Simulation summary

According to rev-vdW-DF2, *CHC → *C2 + *H over W(110) (remark: not checked against measurements) has a reaction energy at infinite separation of the adsorbed species of -0.15 eV.
According to r2SCAN-D4//ωB97X-D3(BJ), an intermediate formed when MoO2Cl2 undergoes gas-phase ligand exchange with BH3 to yield MoH(O)2Cl and BH2Cl (singlet, with both the old and the new bonds) (remark: not checked against measurements) has a ΔH(298 K) relative to separated reactants of -51.0 kJ/mol.
At the transition-state theory on RPBE//r2SCAN+rVV10 level, the etch step (*Si)GeCl3 + H2O(g) → *SiH + GeCl3(OH)(g) (H2O breaking the last Ge-Si back bond) on (111)-oriented silicon in which every top surface atom carries one H atom (1.15 nm² cell) (remark: r2SCAN+rVV10 missed its lab check on barriers) shows a log10 reaction rate (s⁻¹ per free site, from gas, 1 Torr, 25 °C) of -34.5, a log10 reaction rate (s⁻¹ per free site, from gas, 1 Torr, 250 °C) of -18.5 and a log10 reaction rate (s⁻¹ per free site, from gas, 1 Torr, 600 °C) of -9.8.
According to HSE06 on r2SCAN geometries, a Zn atom (neighbours O at 1.86, 1.87, 2.13 and 2.16 Å; nearest metal In at 2.87 Å; 2.88 Å from the defect) at an O vacancy holding two H (charge +1; as two H on metals; the missing O was bonded to 1 Ga and 2 Zn; nearest metals Zn at 1.7 Å, Zn at 2.6 Å, Ga at 3.5 Å, Zn at 3.5 Å and Zn at 3.5 Å) in amorphous InGaZnO4 (remark: a learned potential made the glass; the isotropic part lacks core polarization; this form is never the stable one in HSE06) has a ⁶⁷Zn isotropic hf coupling of -3.8 MHz, a ⁶⁷Zn hyperfine coupling A_xx (smallest-magnitude principal value) of -3.1 MHz, an intermediate-magnitude principal value of the ⁶⁷Zn hyperfine tensor of -3.7 MHz and a ⁶⁷Zn hyperfine principal value (largest in magnitude) of -4.6 MHz.
According to PBEsol ΔSCF on HSE06 geometries, an N atom (bonded to 3 Si at 1.75 to 1.79 Å; 2.9 Å from the defect's centre; 2.9 Å into the amorphous Si3N4 from the interface) at interstitial H (charge +1; 1.5 Å into the amorphous Si3N4 from the interface) in a stack of Si3N4 on Si(001) (remark: atoms' shifts narrowly missed their lab check; one small model of the interface) has a N 1s core-level shift (CLS) referenced to the same atom in the defect-free cell of 0.75 eV, an initial-state part of the defect-induced N 1s BE shift (same atom, with vs. without the defect) of 0.77 eV and a final-state component of the N 1s CLS vs. the same atom in the defect-free cell of -0.02 eV.
According to r2SCAN+rVV10//rev-vdW-DF2, Al(CH3CH(CH2)CH3)Cl(ads) on Al3Ti(110) (Al-terminated) (remark: the same calculation in rev-vdW-DF2 missed its lab check) has a formation energy relative to Al(s), CH4(g), HCl(g) and H2(g) of 0.34 eV.
At the PBEsol on HSE06 geometries level, an iron atom occupying an indium lattice site in bixbyite In2O3 (Ia-3, no. 206) (charge 0, spin 5/2, on the In site with 6 O at a mean 2.19 Å, about C2 symmetry, nucleus: O with 1 Fe at 2.02 Å and 3 In at 2.21 to 2.24 Å, 2.02 Å from the atom with the most spin, mean of 2 alike) shows an a_iso(¹⁷O) of -11.3 MHz, a uniaxial hyperfine constant b of the oxygen-17 nucleus (A∥ = a + 2b) of -2.30 MHz, a ¹⁷O quadrupolar coupling constant C_Q of 1.55 MHz and a net spin within the atom's Voronoi cell of 0.148 electrons.
According to RPBE//r2SCAN+rVV10, an inhibitor layer of butylsilane (bound by SiH3(nBu) → SiC4H11* + ½ H2) on bare Cu(111) slab (1.48 nm² cell) (remark: r2SCAN+rVV10 missed its lab check on layers' densities and losses) has a coverage-dependent reaction energy per added molecule (4 to 4.7 molecules per nm²) of -0.22 eV and a coverage-dependent reaction energy per added molecule (4.7 to 5.4 molecules per nm²) of 1.60 eV.
At the scalar-relativistic CCSD(T) level, the K–Ga pair (neutral atoms, isolated) (lowest electronic state found, classical scattering by the repulsive part of the potential, by centre-of-mass energy) (remark: not checked against measurements) shows a momentum-transfer cross section at 100 eV of 3.69 Å², a momentum-transfer cross section at 300 eV of 2.08 Å², a momentum-transfer cross section at 1000 eV of 1.05 Å² and a momentum-transfer cross section at 3000 eV of 0.518 Å².
At the PBEsol ΔSCF on r2SCAN+rVV10 geometries level, a surface O atom (bonded to 3 Ti; accepting an H bond from O; 0.1 Å below the adsorbate-free surface's top heavy atom) beside reacted AlMe2(OiPr) (turned into C5H14AlO (with H from the slab, on O)) on TiN(111), with a full layer of O in the places of the next N, and H on one O in three (coverage 1.08 per nm²) (remark: its lab check passed, but had no case like this; an idealized termination; other products may be lower) shows a binding energy of the O 1s photoemission line (zero at the Fermi level, calibrated using one measured line) of 530.56 eV.
At the r2SCAN+rVV10 level, BEt3 adsorbed on α-cristobalite SiO2(101) with 4.9 single silanols per nm² (coverage 0.61 per nm², intact) shows a net Bader charge of the adsorbate of -0.01 e and an adsorbate-induced shift of the vacuum level of -0.08 eV.
At the r2SCAN molecular dynamics level, a knocked-on oxygen atom in cubic MgO (Fm-3m, no. 225) (bonded to 6 Mg, 184-atom cell at 0 K, kicked about 3° off [100], 3° from pointing at a bonded neighbour, on a line that passes 0.1 Å from the Mg atom 2.1 Å ahead, one trajectory after a recoil of 106 eV) shows a displacement of the primary knock-on atom from its lattice site at 2.52 fs of 0.89 Å, a displacement of the primary knock-on atom from its lattice site at 3.83 fs of 1.27 Å, a displacement of the primary knock-on atom from its lattice site at 5.47 fs of 1.50 Å, a displacement of the primary knock-on atom from its lattice site at 8.35 fs of 1.41 Å, a displacement of the primary knock-on atom from its lattice site at 12.19 fs of 1.16 Å and a displacement of the primary knock-on atom from its lattice site at 18.81 fs of 0.84 Å.
At the r2SCAN+rVV10 level, a free-standing (101) slab of monoclinic (P21/c) ZrO2 with 12 cation layers (bare) (remark: not checked against measurements) shows a surface stress f_xx (x along the 5.23 Å cell edge, tensile > 0) of 1.43 N/m, a surface stress τ transverse to the 5.23 Å unit-cell edge (τ > 0 tensile) of -0.59 N/m and a magnitude of the surface stress f_xy (x along the 5.23 Å cell edge) of 0.01 N/m.
According to PBE0-D3(BJ)/SMD//B3LYP-D4, the reaction NH3 + GeH2(GeH3)2 → H2 + GeH(NH2)(GeH3)2 in aqueous solution (undissociated molecules at 1 mol/L in pure water, no explicit solvent) (remark: checked against only a few measurements) has a Gibbs free energy change for the reaction at 25 °C of 36.5 kJ/mol.
According to ωB97M-V/SMD//B3LYP-D4 with no outer waters, aqueous [Au(C2H3N3)(OH)(H2O)2]²⁺ (square planar, singlet, ligand bound by 1 ring N, protonated at ring N; ligand, in any protonation state: 1,2,4-triazole) has a HOMO energy of -11.304 eV, a LUMO energy (may be a diffuse state) of -1.723 eV, a continuum solvation energy of -875.5 kJ/mol and an electric dipole moment with respect to the center of mass of 5.11 D.
According to HSE06 ΔSCF on r2SCAN geometries, an oxygen vacancy in C-type Y2O3 (charge 0, atom: Y with 5 O at 2.22 to 2.35 Å, 2.3 Å from the defect) (remark: such values missed their lab check, which had only other elements) has an Y 3d core-level shift relative to the same site in the perfect crystal of -0.65 eV and an Y 3d core-level shift with respect to the site-averaged pristine bulk value of -0.67 eV.
At the rev-vdW-DF2 level, one Cd atom on free-standing monolayer 1H-TaS2 with one S vacancy in the upper face (where it lands from below) (remark: the same calculation in r2SCAN+rVV10 missed its lab check) shows a z coordinate relative to the sheet's mid-plane of -2.21 Å.
According to LDA on r2SCAN+rVV10 geometries, a freestanding (100)-oriented tetragonal HfO2 (P42/nmc) thin film with a thickness of 8 cation layers (indexed on a 3.6 × 3.6 × 5.2 Å cell, with 3 H2O taken up on each face per 37 Å² cell) (remark: the same calculation in r2SCAN+rVV10 missed its lab check; it may have no barrier to the lower form; only metastable) has a surface energy (mean of both faces, relative to the crystal and free H2O at 0 K) of -0.54 J/m2.
According to PBEsol on rescaled r2SCAN geometries, the V_Ni–F complex in orthorhombic Ni2Si (Pnma, no. 62) (the lowest of the inequivalent Ni sites, F next to 1 Si, including the vacancy's formation, F taken from HF with release of H2, removed Ni referred to the pure element) (remark: not checked against measurements) has a solution energy without ZPE correction of 3.31 eV and an impurity solution energy after r2SCAN zero-point correction of 3.25 eV.
At the HSE06 level, a zinc atom occupying a lead lattice site in rhombohedral ordered PbZr0.5Ti0.5O3 (R3m, no. 160) (on the 3a site with 9 O neighbours at a mean 2.77 Å) (remark: this charge state isn't settled) shows a closest zinc–oxygen distance, charge state +2 of 1.99 Å, a magnitude of the Zn displacement from its lattice site for defect charge +2 of 0.69 Å, a closest zinc–oxygen distance, charge state 0 of 2.01 Å, a magnitude of the Zn displacement from its lattice site for defect charge 0 of 1.24 Å, a closest zinc–oxygen distance, charge state -2 of 2.84 Å and a magnitude of the Zn displacement from its lattice site for defect charge -2 of 0.28 Å.
At the r2SCAN+rVV10 level, antipolar Pbca-HfO2 with 6.25% of the host cations replaced by titanium (clamped to the polar phase's (001) plane at -3% biaxial strain, in its own lowest orientation, one quasi-random Hf30Ti2O64 cell) (remark: not checked against measurements) shows a ΔE vs. polar Pca21 film of -93.4 meV per formula unit.
At the r2SCAN level, interstitial C next to interstitial H in 4H-SiC (P63mc) (4H polytype, charge +1, on the C site with 4 Si at 1.88 to 1.90 Å, atom: C with 1 H at 1.09 Å, 1 C at 1.34 Å and 2 Si at 1.86 Å, part of the defect) shows a QTAIM atomic charge of C in the ground state of -1.04 e.
According to harmonic transition-state theory on rev-vdW-DF2, dissociation of adsorbed Si2H6 into 2 adsorbed SiH3 on Mo(110) at an O precoverage of 10.7 nm⁻² (1.12 nm² cell) (remark: this method missed its lab check on clean surfaces' barriers; the layer has a lower arrangement that the search missed; the layer rearranges into a higher form than its reference, and a lower one may exist) has a log10 γ (reaction probability per gas-phase collision with the surface, no blocking by the layer, 300 °C) of -0.8.
According to HSE06 + Boltzmann transport with a constant mean free path, Lu5Ge3 (P63/mcm) (r2SCAN structure) (remark: not checked against measurements) has a transverse ordinary magnetoresistance Δρ/ρ_0 (three-axis mean, B × mean free path = 100 T·nm) of 1.9 %, a transverse ordinary magnetoresistance Δρ/ρ_0 (three-axis mean, B × mean free path = 1000 T·nm) of 41 %, an orbital LMR at B × MFP = 100 T nm (mean of three axes) of 0.74 % and an orbital LMR at B × MFP = 1000 T nm (mean of three axes) of 14 %.
At the HSE06 level, an indium vacancy in InP (charge -2, spin 1/2, about C3v symmetry, nucleus: In with 4 P at 2.56 Å, 6.36 Å from the atom with the most spin, mean of 3 alike) shows a net spin within the atom's Voronoi cell of 0.005 electrons, an integrated p spin density inside the atomic PAW sphere of 0.005 electrons and an integrated d spin density inside the atomic PAW sphere of 0.001 electrons.
According to r2SCAN, an O atom (bonded to 2 In and 1 Ga; to 3 In without the defect; 3.73 Å from the defect) at interstitial H (charge +1; as a hydroxyl; nearest metals Ga at 2.3 Å, Ga at 2.5 Å, In at 2.7 Å, In at 3.1 Å and In at 3.3 Å) in amorphous ternary oxide containing indium and gallium in a mole ratio of 2 to 1 (remark: not checked against measurements; a learned potential made the glass; includes a lasting rearrangement of the glass; without the cell's charged background, about 0.2 eV higher per unit of positive charge; with the core hole its sign may differ) has an O 1s binding energy shift without final-state effects, relative to the O average in the defect-free film of 0.05 eV and an initial-state chemical shift of the O 1s XPS binding energy from the same atom's defect-free value of 0.61 eV.
According to DD-PBE0, substitutional N at the O site in a-InGaZnO with In:Ga:Zn = 1:3:2 (at an O site originally bonded to Ga at 1.89 Å, Zn at 1.99 Å, Zn at 1.99 Å, Zn at 2.00 Å) (remark: a learned potential made the glass; not checked against measurements, and a related check on crystals missed; a single hole may be bound too weakly; one site in one model) has a charge-state transition level (+1/0) under the CBM of 1.15 eV, a charge-state transition level (0/-1) under the CBM of 1.69 eV, a charge-state transition level (+1/0) referenced to the VBM of 2.71 eV and a charge-state transition level (0/-1) referenced to the VBM of 2.17 eV.
At the ωB97M(2)//PBE0-D3(BJ) level, the gas-phase reaction SiMe3(NHSiMe3) → SiMe3 + NHSiMe3 (remark: not checked against measurements) shows a bond dissociation energy at 298 K (as an enthalpy) of 488.7 kJ/mol.
According to PBEsol, polar Pca2₁ HfO2 with cation-site fractions of 6.25% Sc and 6.25% Nb (stress-free, one quasi-random Hf28Sc2Nb2O64 cell, single domain, axis 1 the long one and 3 along the polarization as counted from fluorite) (remark: not checked against measurements) has an elastic stiffness coefficient c11 (Voigt notation) of 379 GPa, an elastic stiffness coefficient c22 (Voigt notation) of 392 GPa, an elastic stiffness coefficient c33 (Voigt notation) of 383 GPa, an elastic stiffness coefficient c23 (Voigt notation) of 128 GPa, an elastic stiffness coefficient c13 (Voigt notation) of 113 GPa and an elastic stiffness coefficient c12 (Voigt notation) of 147 GPa.
At the LDA on r2SCAN geometries level, the (111) coherent twin boundary in cubic GaP (F-43m, no. 216) (a rotation twin) (remark: not checked against measurements) shows a planar fault energy of 17.0 mJ/m².
At the r2SCAN on r2SCAN+rVV10 geometries level, an O atom (in C6H15O3Si; bonded to C and Si, and to Ir of the surface) of reacted Si(OEt)4 (split into C6H15O3Si (on Ir and O) and C2H5O (on Ir)) on Ir(111), with a quarter layer of O in fcc hollows (2×2) (coverage 0.98 per nm²) (remark: other products may be lower) shows a Q_Bader of O (ground state) of -1.30 e, a Bader charge of O with the core hole (hole charge included) of -0.80 e and a Bader electron gain ΔN of the adsorbate in response to core ionization (overestimates the transferred charge) of 0.48.
At the HISS level, interstitial H near the SiO2/Si0.75Ge0.25(001) interface, with the Si0.75Ge0.25 strained to Si (8.3 Å into the Si0.75Ge0.25 from interface 1, bonded to 1 Ge + 1 Si at charge +1, bonded to 1 Si at charge -1, Fermi level at the VBM of Si0.75Ge0.25, against H2 molecules) (remark: one site in one model; not checked against measurements) shows a ΔE_f, charge state +1 of 0.96 eV, a ΔE_f, charge state 0 of 1.86 eV and a ΔE_f, charge state -1 of 2.38 eV.